Formula	Symmetry	Method	E_form [eV per atom]
Zr2N	P-31m	r²SCAN	-1.3
AlBe₂O₂N	No. 36	HSE	-2.3
Pr5NiSb2	Pbam	r2SCAN+rVV10	-0.8
strontium iron palladium oxide Sr₂FePdO₆	No. 148	r²SCAN	-1.9